Simulation summary

Task: estimate the r2SCAN+D3(BJ) result for HfZr2TiTe8 (space group P2/m).
Answer: d_min(Hf–first shell) 2.863 Å and longest Hf bond length in the first coordination shell 2.869 Å

Q: What does r2SCAN give for Hf3ZrPd4Ge4 (space group Cm)?
A: The d_min(Hf–first shell) is 2.720 Å and the longest Hf bond length in the first coordination shell is 3.328 Å.

Task: estimate the r2SCAN result for monoclinic Hf3Zr2N4 (space group C2/m).
Answer: d_min(Hf–first shell) 2.207 Å and longest Hf bond length in the first coordination shell 2.288 Å

Q: What does r2SCAN give for Hf2PtNiSi4 (space group Pm)?
A: The d_min(Hf–first shell) is 2.673 Å and the longest Hf bond length in the first coordination shell is 3.593 Å.